Calculated properties

ZrGa6 in Fm-3m, #225
functional: PBEsol
bulk modulus K: 78 GPa

FeNi4In5 in P4/mmm, #123
functional: MACE-MPA-0 (machine-learned potential)
bulk modulus K: 110 GPa

SmFeGe in P4/nmm
functional: PET-OMat-S (machine-learned potential)
bulk modulus K: 76 GPa

NaBaHgSb in F-43m, #216
functional: LDA
bulk modulus K: 39 GPa

MnZnF4 in Pnc2
functional: r²SCAN
remark: not the ground state
bulk modulus K: 96 GPa

IrRu in P-3m1
functional: SevenNet-l3i5 (machine-learned potential)
bulk modulus K: 337 GPa

B2 ZrRh
functional: PBEsol
bulk modulus K: 181 GPa

Cd3Hg2Se4Te in R3m
functional: PBEsol
bulk modulus K: 49 GPa

Cs2SnCl4I2 in I4/mmm
functional: PBEsol
bulk modulus K: 11 GPa

Cs4CrGeBr12 in R-3m, #166
functional: MACE-MPA-0 (machine-learned potential)
bulk modulus K: 9 GPa

CaCuZn2Se4 in I-42m
functional: PET-OMat-S (machine-learned potential)
bulk modulus K: 49 GPa

Co2PtPd8 in C2/m
functional: MACE-MPA-0 (machine-learned potential)
bulk modulus K: 173 GPa

Ta5Mn4Ir in P4/mmm, #123
functional: MACE-MPA-0 (machine-learned potential)
bulk modulus K: 228 GPa

Ca2PtNi3 in R-3m, #166
functional: MACE-MPA-0 (machine-learned potential)
bulk modulus K: 94 GPa

CsNaZn2P2 in P4mm, #99
functional: PBEsol
bulk modulus K: 27 GPa

Ir4Zn3Sn in I4/mmm
functional: SevenNet-0 (machine-learned potential)
bulk modulus K: 212 GPa

Sb4TeSe3I4 in P3m1, #156
functional: PET-OMAD-S+D3(BJ) (machine-learned potential)
bulk modulus K: 30 GPa

B2 VRu in Pm-3m, #221
functional: PBEsol
bulk modulus K: 277 GPa

PdCr2Te4 in C2/m, #12
functional: PET-OMat-S (machine-learned potential)
remark: not the ground state
bulk modulus K: 51 GPa

YRh2P2 in P4/nmm
functional: SevenNet-l3i5 (machine-learned potential)
bulk modulus K: 159 GPa

MoNi7 in P-6m2, #187
functional: PBEsol
bulk modulus K: 245 GPa

Pt5Pd7 in Cm, #8
functional: SevenNet-0 (machine-learned potential)
bulk modulus K: 189 GPa

Ag2AuIn4 in C2/m, on the lattice of Pd2AuIn4
functional: SevenNet-l3i5 (machine-learned potential)
bulk modulus K: 78 GPa

B6NP5 in Pmm2, #25
functional: PET-MAD-S 1.6 (machine-learned potential)
bulk modulus K: 183 GPa